Calculated properties

[r2SCAN ΔSCF on r2SCAN+rVV10 geometries] Si(100)-(2×1) with two Cl atoms per dimer, one at each end, S atom (in F2S, which has no bond to the surface; bonded to 2 F) of reacted SF4 (split into F2S (with no bond to the surface) and 2 × F (on Si)), coverage = 0.85/nm2 (remark: not checked against measurements; other products may be lower): initial-state contribution to the S 2p3/2 core-level shift relative to S bonded to 4 F in gas-phase SF4 = -3.88 eV
[optB88-vdW on rev-vdW-DF2 geometries] bare TiN(100), ordered monolayer of the phosphonic acid C11H23O3P (R-PO(OH)2 → RPO3H* + ½ H2, R = undec-10-enyl) (remark: not checked against measurements; a small difference, which magnifies errors): differential reaction energy per molecule from 3.20 to 3.74 molecules/nm² (negative = favorable) = -5.2 eV, differential reaction energy per molecule from 3.74 to 4.48 molecules/nm² (negative = favorable) = -4.1 eV
[HSE06 + one-dimensional multiphonon theory] β-Ga2O3, v_Ga–Mg_Ga complex, on Ga bonded to 4 O at 1.84 Å on average and Ga bonded to 4 O at 1.84 Å on average, magnetization 2 μB per cell at charge +2 and 1 μB per cell at charge +1 (remark: the same atoms are lower as another defect; the host also self-traps holes; from an extrapolated curve; the repulsion is overstated; such values missed their lab check badly, and real capture can be far faster): hole trapping cross-section at room temperature, direct multiphonon mechanism, trap charge +1 before capture = 1.9e-21 cm², hole trapping cross-section at 150 K, direct multiphonon mechanism, trap charge +1 before capture = 2.8e-23 cm², hole trapping cross-section at 450 K, direct multiphonon mechanism, trap charge +1 before capture = 1.5e-20 cm², direct multiphonon hole capture coefficient at room temperature for the defect in charge state +1 = 1.1e-14 cm³/s, Ea of the hole-capture cross-section σp(T) around 300 K (initial charge state q = +1) = 0.14 eV
[r2SCAN meta-GGA] 4H-SiC (P63mc), P_Si–B_Si complex, 4H polytype, charge 0, Cs symmetry, local vibrational mode: the 2nd highest of 3 found about its light atoms, in a phonon gap (remark: the defect has a further local mode, which wasn't calculated): greater of the fractional contributions to the mode kinetic energy from the 2 C neighbours 1.76 Å away from the B of the defect = 0.24, fractional contribution of the defect's boron atom to the kinetic energy of the mode = 0.20, fraction of the mode's kinetic energy on a C atom 1.74 Å from the defect's B atom = 0.20, lower of the kinetic energy distribution (KED) fractions for the 2 carbon atoms 1.76 Å from the defect's boron = 0.13